Q: What does r2SCAN+rVV10 give for a surface Si atom (bonded to Co, and to F and N of the adsorbate; 0.6 Å above the adsorbate-free surface's top heavy atom) beside reacted NF3 (split into N (on Co and Si) and 3 × F (on Si)) on clean CoSi2(111) surface with Si–Co–Si trilayer termination (0.91 nm⁻² coverage) (remark: other products may be lower)?
A: The Si–Co bond length is 2.13 Å, the Si–F(ads) bond length is 1.59 Å and the Si–N(ads) bond length is 1.70 Å.